Nb6FeRh (space group No. 200), (201) slab
functional: r2SCAN+rVV10
surface energy σ: 2.9 J/m^2

CuMg2GaSe4 (space group I-42m), (110) surface
functional: r2SCAN
surface energy σ: 0.5 J/m^2

ZrTiPd (space group Amm2), (010) surface
functional: r2SCAN
surface energy σ: 1.9 J/m^2

ordered W0.5Mo0.5 (space group No. 65), (010) slab
functional: r2SCAN
surface energy σ: 3.3 J/m^2